Relaxed structures from a DFT study of these cases:
- N on O's site with added H near the interface of amorphous HfO2 on amorphous In3GaZn2O8
- N on O's site near the interface of amorphous HfO2 on amorphous In3GaZn2O8

They can include metastable forms and reference structures, such as a clean host or a free molecule. Learned potentials proposed many of the starting structures, and made any amorphous part.

A periodic cell (Ga10HHf40In30NO159Zn20, charge +2), relaxed in r2SCAN:
261
Lattice="11 0 0 0 11 0 0 0 26.6804" pbc="T T T"
O 4.352 5.727 0.334
In 1.72 9.237 0.258
O 5.063 10.983 0.512
Ga 0.839 4.059 0.73
O 3.466 8.247 0.738
In 9.632 1.81 0.921
O 10.508 5.375 0.899
Zn 5.041 1.849 1.054
O 0.4 7.769 1.136
O 6.993 5.287 1.428
Zn 6.906 7.38 1.422
O 7.404 9.63 1.486
O 8.852 7.326 1.653
In 9.624 9.372 1.771
O 0.584 2.596 1.912
O 0.709 10.191 1.919
In 1.881 0.934 1.969
O 1.946 5.035 1.965
In 4.863 9.488 1.961
In 3.649 6.498 2.103
Zn 7.204 0.396 2.256
In 8.874 5.226 2.311
O 9.234 0.384 2.435
O 3.566 2.136 2.429
Zn 5.872 4.1 2.402
Ga 0.727 6.424 2.398
O 6.401 2.254 2.464
O 9.15 3.177 2.765
O 5.38 7.59 2.772
O 3.125 10.386 2.952
Zn 3.002 3.787 3.264
O 2.104 7.287 3.337
O 4.588 5.004 3.483
O 5.771 10.685 3.57
O 10.511 5.839 3.651
In 1.556 9.21 3.719
Zn 4.231 0.842 3.833
Zn 7.715 2.436 3.885
O 10.281 9.075 3.899
In 10.98 3.397 3.977
O 0.675 1.292 4.272
O 7.896 5.598 4.252
In 9.95 0.128 4.445
In 5.769 6.55 4.644
In 9.219 7.352 4.572
O 8 0.676 4.846
O 1.844 3.936 4.779
O 7.273 8.059 4.923
In 6.638 9.918 5.333
O 3.456 1.25 5.507
O 7.031 3.106 5.597
O 9.792 3.651 5.693
O 3.865 6.914 5.763
O 1.861 9.272 5.819
Ga 8.091 4.625 5.857
In 1.511 1.087 6.224
In 2.585 5.279 6.159
O 6.312 5.467 6.374
O 10.606 0.025 6.495
O 9.997 7.717 6.466
O 4.8 9.651 6.485
Ga 3.363 8.462 6.611
In 7.653 1.438 6.787
Zn 5.449 3.573 6.783
Ga 4.238 0.367 6.928
Zn 0.202 9.148 6.871
O 7.566 10.378 7.18
O 5.594 1.515 7.279
O 3.784 4.224 7.446
O 1.028 5.53 7.49
O 8.736 5.162 7.594
In 10.632 3.955 7.654
O 0.799 2.208 7.895
Ga 9.209 6.948 7.887
O 2.727 0.245 7.954
Zn 6.317 6.258 8.045
O 8.92 2.223 8.176
O 2.961 8.1 8.429
O 7.62 7.588 8.524
In 10.239 0.583 8.557
O 6.183 3.641 8.768
O 0.318 9.702 8.792
Zn 1.446 6.729 8.98
In 7.108 9.558 9.025
Zn 5.599 1.759 9.254
O 10.42 7.019 9.3
Zn 2.03 1.999 9.379
In 8.066 3.723 9.53
In 4.232 4.465 9.497
In 2.33 9.844 9.554
O 10.105 4.255 9.797
O 5.498 6.165 9.764
O 8.959 10.132 9.841
O 5.782 10.98 9.845
O 3.906 2.464 9.865
O 2.734 5.86 10.236
Ga 10.392 8.814 10.292
O 10.552 1.227 10.493
In 4.09 7.47 10.57
O 2.258 0.54 10.749
Ga 9.828 5.94 10.802
O 1.194 8.204 10.793
O 6.208 8.682 10.818
O 7.487 2.252 10.949
O 1.59 3.105 11.139
O 8.08 5.184 11.194
O 3.637 9.34 11.224
O 9.112 7.683 11.34
In 7.02 6.912 11.431
Ga 5.295 10.213 11.503
In 8.918 0.426 11.56
In 10.555 3.053 11.642
H 6.166 1.667 11.748
In 3.45 2.035 11.9
Zn 0.84 0.395 11.978
In 2.006 4.942 12.045
O 3.972 4.113 12.095
O 10.603 9.815 12.139
N 8.436 2.404 12.163
O 10.873 5.332 12.191
O 5.493 1.153 12.293
O 5.085 6.82 12.495
In 1.235 8.359 12.856
O 7.727 10.383 12.9
Zn 8.075 4.065 13.044
O 10.802 1.477 13.203
In 9.037 8.73 13.207
Ga 4.859 5.156 13.276
O 2.589 1.034 13.519
O 2.144 6.511 13.476
O 5.132 9.973 13.491
O 6.353 4.271 13.774
O 7.512 7.429 13.764
O 1.188 3.926 13.922
Zn 5.708 8.124 13.91
O 10.598 7.599 13.995
Hf 6.392 0.459 14.261
Zn 3.349 10.425 14.343
O 9.223 4.7 14.44
Hf 0.07 5.653 14.428
O 2.249 8.815 14.645
Hf 1.204 2.094 14.711
Zn 9.877 0.729 14.866
O 4.263 5.33 15.031
O 5.198 1.966 15.077
O 8.124 0.394 15.323
Zn 8.22 6.643 15.443
Hf 3.081 6.996 15.395
O 0.562 10.976 15.403
O 4.857 8.046 15.614
O 10.459 2.466 15.698
Hf 5.813 3.918 15.749
O 1.502 5.85 15.967
O 5.858 10.769 16.114
O 2.489 2.433 16.227
O 7.508 2.796 16.288
O 10.006 5.996 16.289
O 3.138 10.755 16.284
Hf 9.261 3.919 16.446
O 6.949 5.45 16.385
Hf 1.391 9.751 16.711
Hf 4.34 1.251 16.849
O 7.663 7.988 16.9
Hf 5.812 8.937 17.169
Hf 7.803 0.937 17.299
O 4.71 3.431 17.349
O 2.516 7.875 17.282
O 10.825 8.326 17.366
O 0.104 4.116 17.632
O 9.495 10.705 17.613
Hf 0.619 6.446 17.724
Hf 1.987 3.338 17.931
O 8.595 4.634 18.226
O 5.961 1.283 18.284
O 9.203 2.072 18.265
Hf 9.035 8.818 18.274
Hf 7.059 6.021 18.352
O 5.319 7.388 18.382
O 4.506 9.901 18.501
O 7.229 10.033 18.468
O 1.302 10.682 18.482
O 3.362 1.906 18.668
O 2.179 5.178 18.751
O 0.88 2.128 19.124
Hf 10.47 0.558 19.238
Hf 5.245 3.011 19.444
O 5.98 4.84 19.387
O 8.34 7.211 19.441
Hf 3.61 8.15 19.371
Hf 10.025 3.672 19.457
O 10.657 5.871 19.524
O 1.477 7.705 19.715
O 10.014 9.49 19.95
Hf 5.905 10.697 20.015
Hf 2.503 0.675 20.082
O 6.831 2.435 20.493
O 4.523 1.03 20.708
O 9.815 1.933 20.713
O 8.702 4.516 20.747
Hf 1.517 5.772 20.663
O 3.623 6.591 20.662
O 2.715 9.697 20.714
O 5.083 9.033 20.888
O 0.634 0.176 21.002
O 0.481 3.983 21.04
O 4.284 3.682 21.136
Hf 9.278 6.365 21.139
Hf 0.694 9.07 21.177
O 7.34 10.652 21.357
O 2.299 1.916 21.709
O 0.093 6.979 21.881
Hf 7.479 3.472 21.995
Hf 0.316 2.13 22.082
O 8 7.618 22.076
Hf 4.401 5.484 22.212
O 6.411 5.192 22.395
O 2.262 5.631 22.546
Hf 4.15 2.137 22.646
Hf 3.904 9.118 22.577
Hf 8.193 9.529 22.66
O 1.956 8.558 22.808
O 10.208 9.395 22.777
O 4.198 0.012 23.103
O 8.864 5.387 23.095
O 6.187 2.343 23.251
O 8.895 2.61 23.273
O 4.802 7.359 23.273
O 4.035 4.04 23.62
O 0.603 0.654 23.719
O 0.442 3.235 23.811
Hf 7.257 6.585 23.805
Hf 1.353 6.865 23.831
O 7.271 8.643 24.269
O 8.614 10.914 24.252
O 3.213 1.813 24.548
Hf 9.73 4.189 24.529
Hf 7.521 1.694 24.68
Hf 10.504 10.234 24.678
O 6.13 0.175 24.921
O 10.93 5.899 24.901
O 3.729 9.18 24.857
O 5.755 5.782 24.997
O 2.8 6.292 25.064
Hf 4.125 0.097 25.249
O 0.578 8.487 25.24
Hf 1.182 1.875 25.26
O 8.058 3.494 25.5
O 8.392 6.269 25.518
Hf 3.863 4.305 25.591
Hf 4.485 7.368 25.589
Hf 7.275 9.876 26.078
O 10.851 0.542 26.196
O 10.609 3.106 26.19
O 9.284 9.129 26.227
O 2.18 3.484 26.281
Zn 6.771 4.681 26.292
Hf 10.036 7.09 26.347
O 5.298 3.139 26.352
O 2.389 0.296 26.513
O 7.923 0.942 26.641
O 6.035 8.275 26.566

A periodic cell (Ga10HHf40In30NO159Zn20, charge +2), relaxed in r2SCAN:
261
Lattice="11 0 0 0 11 0 0 0 26.6804" pbc="T T T"
O 7.905 0.937 0.016
O 4.35 5.723 0.329
In 1.713 9.245 0.274
O 5.054 0.009 0.532
Ga 0.839 4.072 0.748
O 3.463 8.249 0.727
O 10.504 5.385 0.921
In 9.635 1.823 0.958
Zn 5.018 1.885 1.063
O 0.386 7.782 1.144
O 6.989 5.312 1.433
Zn 6.908 7.407 1.446
O 7.423 9.613 1.482
O 8.848 7.332 1.624
In 9.635 9.378 1.801
O 0.564 2.609 1.927
O 0.708 10.199 1.933
In 1.862 0.946 2.01
O 1.93 5.036 2.002
In 4.823 9.496 1.959
Zn 7.195 0.429 2.144
In 3.645 6.491 2.099
In 8.87 5.243 2.337
O 3.545 2.164 2.406
Zn 5.902 4.116 2.435
Ga 0.721 6.444 2.416
O 9.208 0.389 2.48
O 6.386 2.264 2.509
O 9.112 3.181 2.782
O 5.369 7.604 2.764
O 3.123 10.408 2.976
Zn 2.999 3.788 3.31
O 2.112 7.318 3.308
O 4.58 5.006 3.475
O 5.802 10.714 3.494
O 10.502 5.881 3.679
Zn 4.274 0.88 3.794
In 1.55 9.226 3.753
O 10.268 9.082 3.908
Zn 7.708 2.375 3.957
In 10.956 3.4 3.984
O 7.88 5.605 4.242
O 0.668 1.288 4.263
In 9.94 0.12 4.528
In 5.747 6.559 4.648
In 9.225 7.366 4.659
O 1.834 3.878 4.834
O 7.256 8.059 4.908
O 8.002 0.678 4.96
In 6.625 9.931 5.279
O 3.511 1.407 5.436
O 7.048 3.055 5.693
O 9.779 3.642 5.682
O 3.852 6.886 5.747
Ga 8.085 4.619 5.836
O 1.845 9.182 5.819
In 1.532 1.323 6.21
In 2.595 5.249 6.208
O 6.264 5.426 6.331
O 4.722 9.717 6.316
O 10.674 0.098 6.545
O 9.882 7.966 6.535
Ga 3.374 8.442 6.595
Ga 4.228 0.433 6.831
Zn 5.475 3.557 6.811
In 7.624 1.395 6.987
Zn 0.283 9.221 6.969
O 7.435 10.324 7.167
O 5.535 1.58 7.42
O 8.755 5.351 7.437
O 3.806 4.171 7.472
O 0.999 5.533 7.464
In 10.514 4.013 7.709
O 2.69 0.362 7.806
Ga 9.111 7.1 7.912
O 0.812 2.321 7.951
Zn 6.407 6.039 8.105
O 9.018 2.319 8.168
O 2.936 8.088 8.408
In 10.344 0.616 8.603
O 7.504 7.588 8.721
O 6.325 4.045 8.79
O 0.523 9.763 8.877
Zn 1.383 6.701 8.968
In 7.003 9.74 9.076
O 10.382 7.043 9.246
Zn 5.343 1.305 9.415
In 2.631 9.961 9.43
Zn 2.002 2.093 9.453
In 4.318 4.435 9.523
O 7.173 0.94 9.643
O 4.83 10.384 9.601
O 5.281 6.401 9.692
O 9.084 10.04 9.732
In 7.984 3.399 9.797
O 9.994 4.282 9.828
O 3.927 2.438 9.898
O 2.649 5.607 10.177
Ga 10.537 8.807 10.276
O 10.41 1.241 10.581
In 3.698 7.353 10.65
O 2.245 0.518 10.73
O 1.28 7.862 10.74
Ga 9.81 5.954 10.773
In 6.949 7.106 10.914
O 6.565 9.108 11.096
O 1.525 2.98 11.241
O 7.997 5.362 11.234
In 8.494 0.497 11.258
O 9.168 7.713 11.296
O 3.442 9.14 11.605
Ga 5.069 10.109 11.581
N 8.331 2.597 11.747
In 10.459 3.095 11.777
Zn 0.741 0.438 11.891
In 3.532 1.93 11.957
O 4.003 4.047 12.092
In 2.002 4.826 12.068
O 10.863 9.692 12.076
O 5.394 0.873 12.229
O 10.848 5.287 12.192
H 7.598 2.907 12.389
O 5.221 6.792 12.405
In 1.385 8.34 12.798
O 8.036 10.543 13.048
In 9.134 8.73 13.112
O 10.76 1.472 13.217
Ga 4.959 5.127 13.187
Zn 8.017 5.238 13.197
O 2.562 0.935 13.539
O 2.22 6.45 13.456
O 5.218 9.799 13.639
O 6.471 4.223 13.701
O 1.192 3.865 13.946
O 7.706 7.315 13.866
Zn 5.845 7.949 13.915
O 10.679 7.57 13.953
Hf 6.361 0.383 14.211
O 9.347 4.604 14.409
Hf 0.141 5.651 14.421
Zn 3.404 10.337 14.356
Hf 1.201 2.005 14.719
O 2.278 8.753 14.702
Zn 9.793 0.665 14.776
O 5.245 1.962 15.027
O 4.351 5.311 14.952
O 8.063 0.424 15.395
Hf 3.142 6.96 15.391
O 0.504 10.934 15.402
Zn 8.371 6.792 15.62
O 4.931 7.96 15.639
O 10.437 2.396 15.708
Hf 5.869 3.921 15.704
O 1.56 5.825 15.982
O 5.813 10.769 16.134
O 2.492 2.428 16.211
O 7.526 2.821 16.34
O 7.016 5.462 16.349
O 10.057 5.997 16.285
O 3.12 10.773 16.283
Hf 9.285 3.906 16.419
Hf 1.399 9.739 16.692
Hf 4.359 1.269 16.811
O 7.666 8.017 16.972
Hf 5.801 8.955 17.179
Hf 7.802 0.952 17.327
O 4.746 3.427 17.298
O 2.535 7.85 17.311
O 10.823 8.324 17.39
O 0.121 4.101 17.61
Hf 0.668 6.463 17.73
O 9.491 10.714 17.657
Hf 2.002 3.341 17.913
O 8.631 4.658 18.214
O 5.95 1.285 18.288
O 9.231 2.091 18.278
Hf 7.066 6.038 18.33
Hf 9.048 8.84 18.329
O 5.33 7.387 18.403
O 4.498 9.894 18.521
O 7.224 10.041 18.498
O 1.308 10.682 18.478
O 3.378 1.922 18.655
O 2.193 5.17 18.761
O 0.901 2.138 19.126
Hf 10.492 0.571 19.247
O 6.01 4.822 19.347
Hf 5.25 3.003 19.428
Hf 3.613 8.145 19.372
Hf 10.053 3.678 19.454
O 10.677 5.868 19.517
O 8.347 7.2 19.456
O 1.482 7.704 19.727
O 10.018 9.497 19.994
Hf 5.909 10.694 20.031
Hf 2.518 0.676 20.067
O 6.835 2.433 20.492
O 4.528 1.037 20.707
O 9.835 1.942 20.727
O 8.712 4.507 20.738
Hf 1.53 5.771 20.673
O 3.629 6.582 20.665
O 2.727 9.698 20.721
O 5.098 9.035 20.909
O 0.657 0.182 21.007
O 4.306 3.689 21.133
O 0.493 3.989 21.05
Hf 9.288 6.357 21.14
Hf 0.712 9.076 21.194
O 7.347 10.663 21.375
O 2.314 1.924 21.703
O 0.1 6.98 21.886
Hf 7.492 3.47 21.995
Hf 0.339 2.134 22.091
O 8.025 7.621 22.085
Hf 4.408 5.486 22.218
O 6.421 5.193 22.387
Hf 4.154 2.142 22.646
O 2.268 5.634 22.555
Hf 3.914 9.127 22.587
Hf 8.209 9.534 22.666
O 1.966 8.559 22.819
O 10.222 9.409 22.796
O 4.201 0.026 23.112
O 8.868 5.373 23.091
O 6.194 2.348 23.259
O 8.883 2.61 23.298
O 4.811 7.361 23.278
O 4.039 4.042 23.619
O 0.612 0.662 23.736
O 0.439 3.238 23.822
Hf 7.263 6.581 23.799
Hf 1.353 6.867 23.838
O 7.275 8.641 24.267
O 8.608 10.916 24.281
Hf 9.729 4.191 24.546
O 3.216 1.829 24.56
Hf 7.509 1.708 24.7
Hf 10.51 10.242 24.696
O 6.131 0.178 24.938
O 10.933 5.899 24.913
O 3.749 9.188 24.856
O 5.761 5.783 24.996
O 2.805 6.296 25.063
O 0.585 8.493 25.248
Hf 4.123 0.109 25.262
Hf 1.182 1.883 25.281
O 8.064 3.491 25.533
O 8.397 6.261 25.508
Hf 3.867 4.298 25.591
Hf 4.488 7.369 25.585
Hf 7.288 9.862 26.058
O 10.84 0.556 26.215
O 10.611 3.115 26.206
O 9.292 9.132 26.228
O 5.315 3.133 26.333
O 2.181 3.496 26.297
Zn 6.776 4.698 26.302
Hf 10.032 7.097 26.355
O 2.382 0.299 26.518
O 6.041 8.282 26.568

A periodic cell (Ga10HHf40In30NO159Zn20, charge +3, net moment 1 μB), relaxed in r2SCAN:
261
Lattice="11 0 0 0 11 0 0 0 26.6804" pbc="T T T"
O 4.361 5.729 0.325
In 1.725 9.239 0.272
O 5.077 10.987 0.507
Ga 0.838 4.067 0.742
O 3.479 8.252 0.725
In 9.628 1.817 0.933
O 10.507 5.376 0.901
Zn 5.045 1.854 1.064
O 0.411 7.763 1.131
O 6.998 5.29 1.42
Zn 6.905 7.378 1.422
O 7.412 9.636 1.483
O 8.856 7.327 1.603
In 9.62 9.373 1.78
O 0.587 2.598 1.918
O 0.704 10.189 1.919
In 1.877 0.934 1.986
O 1.944 5.043 1.972
In 4.854 9.498 1.961
In 3.649 6.499 2.094
Zn 7.206 0.398 2.259
In 8.879 5.237 2.313
O 3.567 2.136 2.427
Zn 5.89 4.106 2.415
Ga 0.731 6.435 2.412
O 9.235 0.388 2.45
O 6.412 2.258 2.464
O 9.148 3.18 2.75
O 5.378 7.599 2.761
O 3.122 10.392 2.958
Zn 3.006 3.788 3.262
O 2.114 7.306 3.328
O 4.583 5.009 3.465
O 5.766 10.696 3.554
O 10.51 5.865 3.664
In 1.546 9.22 3.726
Zn 4.228 0.852 3.84
Zn 7.73 2.428 3.889
O 10.271 9.064 3.9
In 10.976 3.375 3.971
O 7.898 5.606 4.228
O 0.688 1.257 4.266
In 9.947 0.112 4.465
In 5.746 6.563 4.632
In 9.219 7.352 4.617
O 1.84 3.906 4.775
O 7.994 0.656 4.859
O 7.265 8.058 4.923
In 6.614 9.911 5.311
O 3.492 1.292 5.526
O 7.004 3.088 5.594
O 9.754 3.586 5.655
O 3.829 6.902 5.748
Ga 8.066 4.622 5.824
O 1.837 9.295 5.821
In 1.522 1.097 6.216
In 2.575 5.249 6.162
O 6.296 5.476 6.316
O 4.759 9.672 6.439
O 10.603 0.034 6.516
O 9.892 7.837 6.531
Ga 3.342 8.456 6.588
In 7.647 1.432 6.786
Zn 5.444 3.587 6.787
Ga 4.265 0.392 6.941
Zn 0.215 9.166 6.923
O 7.473 10.374 7.195
O 5.605 1.569 7.389
O 0.975 5.488 7.443
O 3.754 4.173 7.458
O 8.766 5.2 7.504
In 10.563 3.925 7.636
O 2.729 0.297 7.944
O 0.779 2.196 7.921
Ga 9.147 6.958 7.91
O 8.937 2.249 8.135
Zn 6.304 6.073 8.088
O 2.867 8.083 8.379
In 10.246 0.59 8.569
O 6.246 4.083 8.722
O 7.55 7.481 8.727
Zn 1.407 6.685 8.915
O 0.371 9.741 8.86
In 7.006 9.533 9.015
Zn 5.534 1.438 9.328
Zn 2.131 1.962 9.291
O 10.408 6.995 9.279
In 4.255 4.443 9.497
In 2.46 9.834 9.525
In 7.99 3.526 9.626
O 5.204 10.539 9.629
O 5.278 6.404 9.742
O 8.936 10.106 9.742
O 10.008 4.203 9.837
O 3.977 2.419 9.877
O 2.617 5.664 10.191
Ga 10.43 8.773 10.263
O 7.13 1.757 10.409
O 10.301 1.296 10.553
O 2.192 0.5 10.725
Ga 9.799 5.898 10.781
In 3.721 7.321 10.77
O 1.303 8.045 10.75
In 6.939 6.976 11.037
O 1.623 3.038 11.13
O 6.646 9.004 11.145
O 7.981 5.172 11.192
In 8.539 0.474 11.348
O 9.108 7.616 11.296
O 3.557 9.227 11.427
Ga 5.2 10.099 11.529
H 6.102 1.507 11.597
In 10.629 3.082 11.693
Zn 0.657 0.357 11.809
In 3.428 1.976 11.887
O 10.67 9.685 12.032
O 4.028 4.083 12.082
In 2.031 4.853 12.092
O 5.473 1.012 12.219
O 10.857 5.28 12.183
N 8.585 2.485 12.479
O 5.181 6.809 12.454
In 1.255 8.359 12.821
Zn 8.104 4.352 13.006
In 9.023 8.698 13.111
O 7.995 10.565 13.111
O 10.832 1.452 13.169
Ga 4.952 5.139 13.235
O 2.205 6.5 13.419
O 5.2 9.931 13.55
O 2.668 1.022 13.561
O 6.415 4.214 13.801
O 1.183 3.879 13.918
O 10.617 7.562 13.948
Zn 5.795 8.07 13.922
O 7.605 7.481 13.952
Hf 6.401 0.458 14.291
Zn 3.4 10.371 14.335
Hf 0.092 5.66 14.412
O 9.301 4.637 14.458
O 2.254 8.796 14.634
Zn 9.809 0.677 14.744
Hf 1.228 2.008 14.704
O 4.302 5.341 14.976
O 5.269 2.002 15.111
O 8.081 0.551 15.44
Hf 3.106 7.01 15.367
O 0.513 10.937 15.356
Zn 8.272 6.726 15.578
O 4.867 8.043 15.632
O 10.471 2.384 15.68
Hf 5.814 3.983 15.802
O 1.506 5.88 15.94
O 5.808 10.763 16.105
O 2.491 2.421 16.215
O 9.996 5.983 16.331
O 3.118 10.764 16.268
O 7.524 2.938 16.432
Hf 9.367 3.849 16.406
O 6.877 5.561 16.432
Hf 1.382 9.761 16.696
Hf 4.325 1.264 16.83
O 7.632 8.048 16.99
Hf 5.781 9.003 17.171
O 2.495 7.885 17.271
Hf 7.815 1.024 17.38
O 4.624 3.487 17.351
O 10.805 8.35 17.377
O 0.164 4.122 17.609
Hf 0.666 6.487 17.726
O 9.491 10.775 17.675
Hf 2.07 3.371 17.915
O 8.685 4.759 18.206
O 5.937 1.321 18.261
O 9.248 2.187 18.273
Hf 9.04 8.877 18.316
Hf 6.965 6.19 18.356
O 5.299 7.427 18.417
O 4.489 9.935 18.513
O 7.219 10.096 18.494
O 1.308 10.712 18.471
O 3.377 1.902 18.662
O 2.203 5.219 18.747
O 0.927 2.178 19.129
Hf 10.516 0.593 19.258
O 6.106 4.788 19.31
O 8.362 7.23 19.448
Hf 3.589 8.196 19.406
Hf 5.251 3.003 19.451
Hf 10.169 3.692 19.493
O 10.678 5.871 19.505
O 1.48 7.729 19.715
O 10.023 9.529 19.978
Hf 5.914 10.716 20.048
Hf 2.524 0.696 20.095
O 6.847 2.413 20.48
O 4.534 1.062 20.712
O 9.868 1.96 20.724
O 8.731 4.489 20.689
Hf 1.552 5.803 20.677
O 3.64 6.612 20.668
O 2.72 9.716 20.725
O 5.086 9.054 20.895
O 0.661 0.193 21.012
O 4.311 3.719 21.12
O 0.531 4.009 21.066
Hf 9.29 6.347 21.144
Hf 0.697 9.089 21.206
O 7.345 10.658 21.384
O 2.319 1.939 21.718
O 0.104 6.984 21.865
Hf 7.516 3.469 21.98
Hf 0.344 2.13 22.13
O 8.03 7.614 22.073
Hf 4.419 5.506 22.24
O 6.434 5.194 22.363
O 2.281 5.652 22.551
Hf 3.914 9.133 22.604
Hf 4.169 2.157 22.66
Hf 8.216 9.525 22.67
O 1.97 8.563 22.812
O 10.234 9.399 22.788
O 4.2 0.035 23.102
O 8.878 5.357 23.054
O 6.209 2.355 23.231
O 8.919 2.61 23.269
O 4.828 7.371 23.269
O 4.049 4.051 23.619
O 0.62 0.665 23.731
O 0.462 3.249 23.831
Hf 7.274 6.579 23.8
Hf 1.364 6.873 23.851
O 8.631 10.914 24.249
O 7.293 8.635 24.265
Hf 9.734 4.2 24.546
O 3.231 1.835 24.559
Hf 7.535 1.693 24.673
Hf 10.516 10.239 24.701
O 3.757 9.189 24.846
O 6.141 0.178 24.911
O 10.943 5.901 24.903
O 5.768 5.781 24.983
O 2.814 6.299 25.06
O 0.595 8.493 25.243
Hf 4.137 0.11 25.258
Hf 1.194 1.881 25.286
O 8.057 3.494 25.489
O 8.423 6.235 25.48
Hf 3.867 4.301 25.598
Hf 4.504 7.372 25.592
Hf 7.285 9.882 26.08
O 10.86 0.546 26.209
O 10.61 3.106 26.196
O 9.294 9.133 26.22
O 5.3 3.135 26.348
O 2.183 3.492 26.295
Zn 6.768 4.67 26.294
Hf 10.039 7.095 26.355
O 2.397 0.299 26.513
O 7.935 0.943 26.631
O 6.053 8.273 26.556
